First-principles data

Sr3BaSbBr5 (Imm2, #44)
functional: PBEsol
remark: doubtful: the cell and its end members may not have kept one structure
formation energy referenced to the C2/m phases of Sr4SbBr5 and Ba4SbBr5: -10.69 meV per atom